First-principles data

With phonons at Γ and the response to a field (r2SCAN), we obtain for LaPN2 (C2/c) a static permittivity entered in the AMSET transport calculation of 15.3 and a polar phonon effective energy ħω_eff of 49 meV.
With r2SCAN+U, we obtain for double perovskite barium manganese tungstate a bulk modulus K of 135 GPa.
With r²SCAN, we obtain for half-Heusler TiPtSn (F$\bar{4}$3m, No. 216) a largest eigenvalue of κ$_{lat}$ (r2SCAN, phonon BTE, T = 300 K) of 18.56 W/(m K).
Calculations on HfVO$_{4}$ (C2/m, No. 12) with r2SCAN+U, Reuss's bound at 300 K yield a B$_{Reuss}$ at 300 K at the r2SCAN+U level of 148.8 GPa.
Calculations on La$_{4}$Ge$_{2}$I$_{3}$ (P$\bar{3}$m1, No. 164) with isotropic Eliashberg theory in r2SCAN yield an isotropic Eliashberg T$_{c}$ (r2SCAN) of 0.0 K.
With r2SCAN+U, we obtain for Bi2MgMnO6 (C2/c) a largest atom-resolved magnetic moment of 2.60 μ_B, a μ_0M_s of 0.00 T and a FM stabilisation energy against the most favourable competing order of -3 meV per magnetic atom.
Calculations on CrTi$_{3}$Te$_{6}$ (C2/m, No. 12) (wavelength: 633, thickness: 10) with r²SCAN yield a smallest principal value of ħω_p of 0.69 eV, a ratio of the two largest principal plasma energies (smaller/larger) of 0.69, a R at 633 nm of 37 %, a localised surface plasmon Q factor (−ε$_{1}$/ε$_{2}$) for 633 nm light of 0.00, a CIELAB L* of 68 and a redness (a*) of 0.00.
With r²SCAN, we obtain for sodium sulfite (Na$_{2}$SO$_{3}$) (P$\bar{3}$, No. 147) an a-axis lattice thermal conductivity at 300 K (r2SCAN, phonon BTE) of 1.27 W/(m K), a component of the lattice thermal conductivity tensor along b at 300 K (DFT-r2SCAN, BTE) of 1.27 W/(m K), a lattice thermal conductivity along [001] at 300 K obtained by solving the BTE with r2SCAN force constants of 0.87 W/(m K), a r2SCAN BTE mean free path Λ$_{50}$ at 50% thermal conductivity accumulation at 300 K of 4.0 nm, a lattice contribution to the thermal conductivity at 300 K (directional average, single isotope per element, r2SCAN + BTE) of 1.14 W/(m K) and a proportion of heat-carrying phonon scattering due to four-phonon interactions in an r2SCAN BTE calculation at 300 K of 42.8 %.
Calculations on Ba2CuO3 (Immm) with r2SCAN+rVV10 yield a ΔE$_{f}$ of -2.3 eV/atom.
With r2SCAN+rVV10, we obtain for SnSiTe$_{3}$ (P$\bar{3}$1m, No. 162) a r2SCAN BTE mean free path Λ$_{50}$ at 50% thermal conductivity accumulation at 300 K of 34.3 nm, a proportion of heat-carrying phonon scattering due to four-phonon interactions in an r2SCAN BTE calculation at 300 K of 6.6 % and a κ$_{L}$ enhancement of the isotopically pure crystal over natural abundance at 300 K in r2SCAN with van der Waals interactions of 1.2 %.
With Boltzmann equation in r2SCAN, we obtain for AgCu$_{2}$AsTe$_{4}$ (I$\bar{4}$2m, No. 121) (remark: without scattering by electrons) a κ$_{L}$,max/κ$_{L}$,min at 300 K (r2SCAN, BTE) of 1.37, a minimum over directions of the lattice thermal conductivity κ$_{l}$ at 300 K from r2SCAN Boltzmann transport of 2.14 W/(m K) and an orientation-averaged phonon thermal conductivity at 300 K from r²SCAN Boltzmann transport calculations of 2.67 W/(m K).
With r²SCAN, we obtain for SrCdIn (C2/m, No. 12) a calculated electronic band gap of 0.0 eV.
With r2SCAN+rVV10, we obtain for Sn(OH)Br (C2/m, No. 12) a modulus of rigidity of 9 GPa and a Young's modulus E of 23 GPa.
With the bands' velocities (r2SCAN, with PBEsol's spin-orbit correction), we obtain for Th$_{3}$C$_{2}$Cl (P6$_{3}$/mmc, No. 194) a Drude plasma frequency calculated with r2SCAN of 2.89 eV.
With r²SCAN, we obtain for Fe$_{2}$Co$_{3}$Ga (P$\bar{3}$m1, No. 164) an average volume per atom of 11 A^3/atom.
With r²SCAN, we obtain for Ba$_{3}$Fe$_{2}$O$_{6}$ (I4/mmm, No. 139) a ΔE$_{f}$ of -2.4 eV/atom.
With Eliashberg theory (on r2SCAN's linear response, with PBEsol's spin-orbit correction), we obtain for Na$_{5}$Pb (C2/m, No. 12) a λ⟨ω²⟩ of 36.4 meV² and a r2SCAN logarithmically averaged phonon energy ħω_log, with the spin-orbit coupling correction if any of 6.1 meV.
With r²SCAN, we obtain for HfSiS (P4/nmm) a magnetic moment per atom of 0.0 μ_B/atom.
Calculations on CsBa2Bi2O7 (I4mm) with r²SCAN yield a modulus of rigidity of 39 GPa and a Young's modulus E of 103 GPa.
Calculations on AgTe$_{3}$ (Im$\bar{3}$m, No. 229) with r2SCAN+rVV10 yield a signed spin polarisation of the current (majority +, minority −) of 0.00 %, a root mean square Fermi velocity of 9.26 10⁵ m/s, a minimum plasma frequency over all directions of 6.74 eV, a product of bulk resistivity and electron mean free path of 11.8 10⁻¹⁶ Ω m², a best-axis ρλ product of 11.8 10⁻¹⁶ Ω m² and a product of bulk resistivity and mean free path along the least favourable axis of 11.8 10⁻¹⁶ Ω m².
Calculations on Zn$_{3}$BeTe$_{4}$ (P$\bar{4}$3m, No. 215) with HSE yield a HSE06 lattice thermal conductivity in the a direction at 300 K from the phonon BTE of 15.04 W/(m K), a HSE06 phonon thermal conductivity in the b direction at 300 K from Boltzmann transport theory of 15.04 W/(m K), a lattice thermal cond. κ$_{latt}$ ∥ c (T = 300 K, HSE06, Boltzmann eq.) of 15.04 W/(m K), a HSE06 BTE mean free path Λ$_{50}$ at 50% thermal conductivity accumulation at 300 K of 203.5 nm, a directionally averaged lattice thermal conductivity κ$_{L}$ of the isotopically pure crystal at 300 K from the HSE06 phonon BTE of 15.84 W/(m K) and a relative contribution of four-phonon processes to the scattering of heat-carrying modes at 300 K, from the Boltzmann transport equation with HSE06 of 14.1 %.
Calculations on Sr$_{2}$GdCu$_{2}$TaO$_{8}$ (I4/mcm, No. 140) with r2SCAN+U, with PBEsol+U's ε∞ yield a static ε$_{r}$ of 50.
With r2SCAN+rVV10, we obtain for ZnGe(PO$_{4}$)$_{2}$ (P3$_{2}$21, No. 154) an average volume per atom of 12 A^3/atom.
With r2SCAN+rVV10, we obtain for the (02$\bar{2}$1) face of In$_{3}$AsS$_{3}$ (R3m, No. 160) a surface formation energy of 0.4 J/m^2.
Calculations on the (0001) face of GeSiTe$_{3}$ (P$\bar{3}$1m, No. 162) with r2SCAN+D4 yield a surface formation energy of 0.1 J/m^2.
With G0W0 with spin-orbit coupling, we obtain for HgGa$_{4}$As$_{4}$S (I$\bar{4}$, No. 82) a calculated electronic band gap of 0.9 eV.
With r2SCAN+rVV10, we obtain for SrInAs (Pnma) a magnetic moment per atom of 0.0 μ_B/atom.
With r2SCAN+rVV10, we obtain for zinc-blende GeSi a mass density of 3.95 g cm⁻³, an energy above the convex hull of competing phases of 13 meV atom⁻¹ and an E$_{coh}$ of 4.43 eV/atom.
With r²SCAN, we obtain for Sc2Zn (Pnma) an average volume per atom of 20 A^3/atom.
With Boltzmann equation in r2SCAN, we obtain for InSbO4 (P21/c) a ratio of coherence conductivity κ$_{c}$ to total lattice thermal conductivity κ$_{L}$ at 300 K (BTE with the r2SCAN functional) of 1.11 %, a κ$_{L}$,max/κ$_{L}$,min at 300 K (r2SCAN, BTE) of 1.37, a lowest directional κ$_{L}$ at 300 K (r2SCAN) of 19.0 W/(m K), a mean phonon Γ/ω at 300 K (r2SCAN BTE) of 0.93 % and an orientation-averaged phonon thermal conductivity at 300 K from r²SCAN Boltzmann transport calculations of 21.40 W/(m K).
Calculations on NiV$_{2}$S$_{4}$ (C2/m, No. 12) with r²SCAN yield a magnetic moment per atom of 0.3 μ_B/atom.
With GGA-PBEsol, we obtain for rock-salt thorium mononitride a magnetic moment per atom of 0.0 μ_B/atom.